At the ωB97M-V//ωB97X-D3(BJ) level, the Ru(CO)⁻ + H dissociation channel of electron attachment to an isolated RuH(CO) molecule (remark: not checked against measurements) shows a minimum energy thermochemically required for the reaction at 0 K of 1.88 eV.
At the r2SCAN-D4//ωB97X-D3(BJ) level, the NiPr2⁺ (isomerized) + Si2H5 + 2e⁻ channel in electron-impact ionization of gas-phase Si2H5(NiPr2) (parent molecule: (diisopropylamino)disilane) (remark: not checked against measurements) shows a minimum energy thermochemically required for the reaction at 0 K of 8.51 eV.